First-principles data

Within MACE-MPA-0 (machine-learned potential), Pb$_2$ZnSnSe$_2$Te$_2$ (space group P$\bar{1}$, triclinic) is found to have a heat of formation of -0.36 eV atom⁻¹.
S$_{Se}$ in ZrGaSe (space group P4/nmm, tetragonal) (substitution level 1/8) was studied in LDA (remark: doubtful: it includes the strain energy of another functional's geometry), where its substitutional energy equals -0.55 eV.
Ag$_2$In$_2$Sn (space group P4/mbm, tetragonal) was studied in OFR2 (remark: doubtful), where its electronic DOS in a window of about ±0.2 eV centered on the Fermi energy equals 0.453 states/eV per atom.
A (110)-oriented slab of MnCoPtGa (approximately 8 Å thick, with Ni on the outermost Co sites) was studied in PBEsol, where its magnetic moment equals 1.14 μB per atom.
Mn$_{N}^{0}$ in Mn$_6$N (space group C2/m, monoclinic) (28-site supercell, μ_Mn at the Mn-rich limit) was studied in PBEsol, where its E$_{form}$ equals 2.76 eV.
CuV$_2$F$_{12}$ (space group P$\bar{1}$, triclinic) was studied in HSE06+D3(BJ), where its magnetic moment equals 0.07 μB per atom.
Within MGGAC, Pd$_{In}$ in In$_2$S$_3$ (space group R$\bar{3}$c, rhombohedral) (substitution level 1/12) is found to have a total spin moment m$_s$ of the cell of 0.987 μ_B and a maximum atom-resolved spin moment of 0.582 μ_B.
Within HSE06, a SrMgGe$_3$(001) slab (space group Cmcm, orthorhombic) (8.1-Å-thick slab) (remark: doubtful: it includes the strain energy of another functional's geometry) is found to have a surface formation energy of 0.62 J/m^2.
Within HSE06, a Ba$_2$AgAuAs$_2$(11$\bar{2}$0) slab (space group P$\bar{6}$m2, hexagonal) (4.5-Å-thick slab) is found to have an ionisation energy of 3.53 eV.
SrB$_2$MnO$_6$ (space group R$\bar{3}$, rhombohedral) was studied in r2SCAN+rVV10, where its maximum atom-resolved spin moment equals 2.670 μ_B.
a ReAl$_{12}$(001) slab (space group Im$\bar{3}$, cubic) (7.5-Å-thick slab) was studied in LDA (remark: doubtful), where its vacuum work function equals 3.89 eV.
an Au$_3$Ag(100) slab (space group I4/mmm, tetragonal) (4.1-Å-thick slab) was studied in WC (remark: doubtful: it includes the strain energy of another functional's geometry), where its surface formation energy equals 1.20 J/m^2.
Within r²SCAN, YSc$_3$Te$_8$ (space group C2, monoclinic) is found to have an atomic volume of 28.4 Å³ per atom.
V$_{Pt}^{0}$ (site 1 of 4) in Ta$_2$Pt$_9$Ag (space group P4/mmm, tetragonal) (24 atoms/cell) was studied in r²SCAN, where its electronic DOS in a window of about ±0.4 eV centered on the Fermi energy equals 0.448 states/eV per atom.
L12 Pt$_3$Ag (space group Pm$\bar{3}$m, cubic) was studied in HSEsol, where its computed electronic band gap equals 0.00 eV.
The (10-10) surface of MnSn (space group P6/mmm) (7.7 Å film) was studied in HSE06, where its magnetic moment equals 2.02 μB per atom.
a Pb$_4$S$_2$SeTe(10$\bar{1}$0) slab (space group R$\bar{3}$m, rhombohedral) (3.7-Å-thick slab) was studied in HSE06, where its mean nearest-neighbour distance equals 2.732 Å, its height difference between the highest and lowest nuclei in the film equals 3.712 Å and its minimum atomic pair distance r$_{min}$ equals 2.539 Å.
Within HSE06, the (001) surface of IrSbP (space group P21/c) (8.6 Å film) is found to have a computed electronic band gap of 0.00 eV.
Y4ZnGa3 (space group Pmm2) was studied in PBEsol, where its electronic DOS in a window of about ±0.4 eV centered on the Fermi energy equals 0.985 states/eV per atom.
Within r²SCAN, Ga$_{Ag}^{0}$ in Au$_5$AgGa (space group P4/mmm, tetragonal) (28-site supercell, all Δμ = 0 relative to the elemental phases) is found to have an E$_{form}$ of 0.15 eV.
Within r²SCAN, KLaHf$_2$O$_6$ (space group C2/m, monoclinic) is found to have a bulk modulus B$_0$ of 92 GPa.
Pb$_{Al}$ in NiCuZnAl (space group P4mm, tetragonal) (substitution level 1/8) was studied in r²SCAN, where its lattice constant a equals 2.940 Å, its c-axis length equals 5.799 Å, its average of the 14 shortest interatomic distances from the doping site equals 2.787 Å and its per-atom volume change ΔV/V$_0$ equals 3.120 %.
Within PBEsol, LaYAg$_2$ (space group P4/mmm, tetragonal) (remark: without LO-TO splitting) is found to have a highest phonon wavenumber at q = 0 (without LO–TO splitting) of 140 1/cm.
V$_{Nb}^{0}$ (next to 1 Ge, 4 Nb, 4 Ni and 4 Si) in Nb$_2$Ni$_2$GeSi (space group P4mm, tetragonal) (24-site supercell, all Δμ = 0 relative to the elemental phases) was studied in r²SCAN, where its E$_{form}$ equals 3.19 eV.